Simulation summary

compound & case & method & remark & stable charge state with the Fermi level at the VBM of monolayer MoS$_{2}$ [e] & lowest-energy charge state when the Fermi level is at the conduction band edge of the MoS$_{2}$ monolayer [e] \\
\hline
S vacancy near the interface between amorphous SiO$_{2}$ and monolayer MoS$_{2}$, SiO$_{2}$ on top & 1.5 Å into monolayer MoS$_{2}$ from interface 1, site bonded to 3 Mo & r²SCAN+rVV10 & one site in one model; shallow levels aren't counted; a broken-symmetry spin state & 0.00 & -1 \\
oxygen interstitial (O_i) in the vicinity of the monolayer MoS$_{2}$/a-HfO$_{2}$ interface & 0.1 Å into the monolayer MoS2 from interface 1, bonded to 1 S at charge 0, bonded to 1 H + 1 Hf at charge -2 & r²SCAN+rVV10 & one site in one model; shallow levels aren't counted; the defect moves or rebonds away from this site & 0.00 & -2 \\
an S vacancy with added F near the interface of amorphous Al2O3 on monolayer MoS2 & 1.5 Å into the monolayer MoS2 from interface 1 & r²SCAN+rVV10 & one site in one model; shallow levels aren't counted & 1 & -1 \\